DFT results

[HISS] interstitial O near the interface of amorphous HfO2 on amorphous Al2O3, 5.8 Å into the amorphous HfO2 from interface 1, bonded to 3 Hf + 1 O at charge +2, bonded to 4 Hf at charge -2 (remark: one site in one model; includes a wider rearrangement of the stack; the defect moves or rebonds away from this site; not converged with the cell's size; its depth differs with its charge; the same calculation in HSE06 missed its lab check): (0/-2) charge transition level above the a-HfO₂ VBM = 1.86 eV